Computed values

According to r2SCAN+rVV10, a neutral Mg vacancy in MgBeSe$_{2}$ (I$\bar{4}$2d) has a total magnetic moment difference (cell with one vacancy minus perfect cell) of 0.00 Bohr magnetons.